1. Ag1 Ni1 Pt2, (11-20)-oriented film, around 8 angstroms thick, outermost silver swapped out for gold: PBEsol work function 5.12 eV
2. (001) monoclinic Ta2 Ti1 W4 surface in #12, 7.1 Å slab: PBEsol work function 4.14 eV